rMS-RPBEl gives RuSn2 in I4/mcm a density of states N(E) averaged over approximately EF ± 0.4 eV of 0.670 states/eV per atom.
DFT (r2SCAN) predicts that the neutral Cd vacancy (VCd) in Pd5CdP in P4/mmm (28 atoms per supercell) has a density of states N(E) averaged over approximately EF ± 0.4 eV of 0.463 states/eV per atom.
MS-B86bl gives neutral Sc on the Zr site (ScZr) (next to 5 Mg, 1 Sc and 6 Zr) in Mg3ScZr2 in C2/m (36 atoms per supercell) a density of states N(E) averaged over approximately EF ± 0.4 eV of 0.909 states/eV per atom.
DFT (PBEsol) predicts that a Ge-on-C substitution (GeC) (next to 1 Si and 3 Ti) in Ti2SiMoC4 in P3m1 (sublattice concentration 1/16) has a density of states N(E) averaged over approximately EF ± 0.4 eV of 0.415 states/eV per atom.
DFT (PBEsol) predicts that a Pt-on-Al substitution (PtAl) in purple plague (AuAl2) in Fm-3m (sublattice concentration 1/16) has a density of states N(E) averaged over approximately EF ± 0.4 eV of 0.342 states/eV per atom.
DFT (r2SCAN) gives the neutral Cu vacancy (VCu) (site 2 of 2) in Ti2RhPtCu2Al2 in P-4m2 (32 atoms per supercell) a density of states N(E) averaged over approximately EF ± 0.4 eV of 0.580 states/eV per atom.
vdW-DF2 gives NbW2Se6 in Cm a density of states N(E) averaged over approximately EF ± 0.4 eV of 0.407 states/eV per atom.
DFT (LDA) gives substitutional In (InAu) in gold (Au) (sublattice concentration 1/27) (remark: doubtful) a density of states N(E) averaged over approximately EF ± 0.4 eV of 0.334 states/eV per atom.
DFT (r2SCAN) predicts that neutral Mg on the Ge site (MgGe) in YbMgGe in Pnma (24 atoms per supercell) (remark: doubtful) has a density of states N(E) averaged over approximately EF ± 0.4 eV of 4.248 states/eV per atom.
r2SCAN+SOC predicts that a neutral Zr vacancy in HfZrAu2Ge4 in P4mm (32-atom cell) has a density of states N(E) averaged over approximately EF ± 0.4 eV of 0.419 states/eV per atom.
r2SCAN+D3(BJ) gives NbTi2Mo2S10 in Cm a density of states N(E) averaged over approximately EF ± 0.4 eV of 0.469 states/eV per atom.
optPBE-vdW gives the neutral Sn vacancy (VSn) in Y5SnSi2 in I4/mcm (32 atoms per supercell) a density of states N(E) averaged over approximately EF ± 0.4 eV of 1.071 states/eV per atom.
DFT (PBEsol) gives an Ag-on-Nb substitution (AgNb) in L12 NbRu3 (sublattice concentration 1/8) a density of states N(E) averaged over approximately EF ± 0.4 eV of 1.121 states/eV per atom.
AM05 predicts that a Sb-on-Si substitution (SbSi) (3-fold site) in La2CuSi2 in C2/m (sublattice concentration 1/12) has a density of states N(E) averaged over approximately EF ± 0.4 eV of 0.635 states/eV per atom.
HSE12 gives a Si-on-Ga substitution (SiGa) in niobium gallium carbide MAX phase in P6_3/mmc (sublattice concentration 1/8) a density of states N(E) averaged over approximately EF ± 0.4 eV of 0.287 states/eV per atom.
mBEEF predicts that Sc substituting for Hf in HfTe2 in P63mc (1 in 8) has a density of states N(E) averaged over approximately EF ± 0.4 eV of 0.203 states/eV per atom.
hybrid DFT (HSE06) predicts that Zr3O in R-3c has a density of states N(E) averaged over approximately EF ± 0.4 eV of 0.335 states/eV per atom.
DFT (r2SCAN) predicts that La2Ti3MnB4 in C222 has a density of states N(E) averaged over approximately EF ± 0.4 eV of 0.784 states/eV per atom.
DFT (PBEsol) predicts that a Fe-on-Ni substitution (FeNi) (16-fold site) in TaNi5 in F-43m (sublattice concentration 1/20) has a density of states N(E) averaged over approximately EF ± 0.4 eV of 0.940 states/eV per atom, a spin polarization ratio near the Fermi energy of -19.85 %, a net spin magnetisation per cell of 3.603 μ_B and a maximum site-projected spin moment of 2.628 μ_B.
DFT (PBEsol) predicts that an Au-on-Ni substitution (AuNi) (next to 2 Cu, 6 Fe and 4 Ni) in Fe5Ni6Cu in Cmmm (sublattice concentration 1/18) has a density of states N(E) averaged over approximately EF ± 0.4 eV of 0.822 states/eV per atom, a spin polarization ratio near the Fermi energy of -42.33 %, a net spin magnetisation per cell of 49.44 μ_B and a maximum site-projected spin moment of 2.648 μ_B.
DFT (PBEsol) gives Co5GaC2 in Immm (remark: not the ground state) a density of states N(E) averaged over approximately EF ± 0.4 eV of 0.875 states/eV per atom, a spin polarization ratio near the Fermi energy of -11.07 %, a shear modulus (VRH average) of 105.2 GPa, a polycrystalline Young's modulus (Hill) of 277.7 GPa, a maximum site-projected spin moment of 0.702 μ_B and a ν (Hill average) of 0.320.
DFT (r2SCAN) predicts that the neutral Co vacancy (VCo) (next to 2 Co, 4 Fe, 4 Ni and 2 Pt) in Fe2Co2PtNi3 in Pmm2 (32 atoms per supercell) has a density of states N(E) averaged over approximately EF ± 0.4 eV of 0.631 states/eV per atom, a spin polarization ratio near the Fermi energy of -58.51 %, a net spin magnetisation per cell of 47.62 μ_B and a maximum site-projected spin moment of 3.299 μ_B.
DFT (r2SCAN) gives a Ba-on-La substitution (BaLa) (site 1 of 2) in La3Ag3Zn8 in C2/m (sublattice concentration 1/6) a density of states N(E) averaged over approximately EF ± 0.4 eV of 0.494 states/eV per atom.
DFT (r2SCAN) predicts that a Sn-on-Mg substitution (SnMg) in MgZrRuRh in P4mm (sublattice concentration 1/8) has a density of states N(E) averaged over approximately EF ± 0.4 eV of 0.390 states/eV per atom.